Calculated properties

Ga5 Ti7 in P4/mmm, no. 123 by r2SCAN meta-GGA → enthalpy of formation -0.46 eV atom⁻¹
Cl3 K1 Sr1 in Cmcm, no. 63 by r²SCAN+rVV10 → enthalpy of formation -2.65 eV atom⁻¹
Li4CuFe3O8 in R-3m by r²SCAN+U → enthalpy of formation -1.77 eV atom⁻¹
Sc2Pb in P4/nmm by BEEF-vdW → enthalpy of formation -0.33 eV atom⁻¹
As1 P1 Zr5 in Cc, no. 9 by r2SCAN meta-GGA → enthalpy of formation -0.89 eV atom⁻¹
Mn1 Na1 O6 Pd2 in C2, no. 5 by r²SCAN+U → enthalpy of formation -1.16 eV atom⁻¹
Be3 Co1 in I4/mmm, no. 139 by r2SCAN meta-GGA → enthalpy of formation -0.22 eV atom⁻¹
KSiB5 in P4mm by r²SCAN+rVV10 → enthalpy of formation -0.11 eV atom⁻¹
La1 O1 Sb1 Zn1 in P4/nmm, no. 129 by r2SCAN meta-GGA → enthalpy of formation -1.95 eV atom⁻¹
F5 Na1 Ti1 in P-1, no. 2 by r²SCAN+rVV10 → enthalpy of formation -3.54 eV atom⁻¹
Cd3 Cs2 K1 P3 in P4/nmm, no. 129 by r2SCAN meta-GGA → enthalpy of formation -0.46 eV atom⁻¹
BaSrBi in I4/mmm by r2SCAN meta-GGA → enthalpy of formation -1.01 eV atom⁻¹